First-principles data

Within PBEsol, GeO6Si2 in C2 (+2.4% biaxial strain in the (001) plane, other dimensions held) is found to have a theoretical electronic band gap of 4.43 eV.